DFT results

* zinc-blende gallium monoarsenide: HSE06@PBE computed maximum bandgap in the neighbourhood of the Fermi energy 0.753 eV, computed energy gap between occupied and unoccupied states 0.753 eV [experiment: band gap = 1.43 eV (zincblende)]
* ordered Si0.5Ge0.5 (space group R-3m), neutral Ge-on-Si antisite, Si-rich environment, 64 atoms per supercell: PBEsol E_f -0.02 eV
* ordered WS1.5Se0.5 (space group P3m1), W-site Bi (next to 6 S), substituted fraction x = 1/8: PBE+D3(BJ) (remark: doubtful) net spin magnetic moment per cell 0.073 μ_B, highest spin magnetic moment among all atomic sites 0.015 μ_B
* Al2NP (space group P3m1): MACE-MPA-0 (machine-learned potential) volume per atom 15.2 Å3/atom
* lithium niobite (space group Cmcm), O-site N, -1% equibiaxial strain parallel to (11-20), N doping level 25%: PBEsol unit-cell parameter a 2.964 Å, b-axis lattice constant 4.958 Å, unit cell dimension c 10.29 Å, mean dopant–neighbour distance over the 6 closest atoms 2.079 Å, change in average atomic volume 2.091 %
* MoP (space group P-6m2), (11-20) surface, 4.8 Å film: PBEsol surface energy σ 2.57 J/m2
* molybdenum mononitride (space group P6_3/mmc), neutral Mo vacancy defect (site 2 of 2), simulation box of 32 atoms: PBE mean radial shift ⟨Δr⟩ of the defect's first neighbours (negative if inward) 0.008 Å, largest displacement of a host atom 0.095 Å
* SnGeO4 (space group Cmmm), neutral Sn vacancy, 24-atom cell: PBEsol computed maximum bandgap in the neighbourhood of the Fermi energy 0.884 eV, computed energy gap between occupied and unoccupied states 0.000 eV
* (101) IrCoSi4 surface (space group P4/mmm), 9.6 Å thick: r2SCAN (remark: doubtful: the cell's symmetry or starting geometry may have kept it from a lower structure) density of states within about 0.2 eV of the Fermi energy 0.429 states/eV per atom
* Ga2SeS (space group P63mc): PBE (remark: doubtful: it includes the strain energy of another functional's geometry) formation energy per atom -0.60 eV atom⁻¹
* Na2ClF (space group P4/mmm): PBE+D3(BJ) (remark: doubtful: it includes the strain energy of another functional's geometry) formation energy per atom -2.25 eV atom⁻¹
* ordered LiTa0.5Nb0.5O3 (space group R3): PBE volume per atom 10.8 Å3/atom
* GeSeS (space group Ima2): LDA (remark: doubtful: it includes the strain energy of another functional's geometry) mixing energy relative to GeSe2 and GeS2 in the Ibam structure 3.654 meV atom⁻¹
* WTiO4 (space group Imm2): revPBE density of states within about 0.2 eV of the Fermi energy 0.292 states/eV per atom
* ordered In0.5Ga0.5S0.5Se0.5 (space group Cm), atomically thin sheet, 2-layer: PBE+D3(BJ) mean nearest-neighbour distance 2.455 Å, vertical distance between the top and bottom atoms 13.12 Å, average interlayer spacing 8.053 Å
* L10 PdAu (space group P4/mmm): PBEsol unit-cell parameter a 2.815 Å, unit cell dimension c 3.964 Å, theoretical density 16.04 g/cm3, mean nearest-neighbour distance 2.809 Å, shortest interatomic contact 2.809 Å